insertion RhH(CO)4(g) + GeH2(g) → Rh(GeH3)(CO)4(g) / ωB97X-D3(BJ) / Rh Hirshfeld charge (product) 0.15 e / Ge Hirshfeld charge (product) 0.12 e
gas-phase activation of PH3 by Rh(Me-amd)(CO)2 to give the oxidative addition product RhH(Me-amd)(PH2)(CO)2, Me-amd: N,N'-dimethylacetamidinate / ωB97X-D3(BJ) / Rh Hirshfeld charge (product) 0.32 e